Simulation summary

crystal; space group; method; remark; mixing enthalpy with respect to Imm2 MgZn6O7 and Imm2 MgCd6O7 [meV atom⁻¹]
MgZn2Cd4O7; Imm2, no. 44; TM; doubtful: it includes the strain energy of another functional's geometry; 6.091